First-principles data

Ag4In3SnSb4 (Pm, #6) | DFT (PBEsol) | alloy formation enthalpy from the Ima2 parent compounds AgInSb and AgSnSb -1.268 meV/atom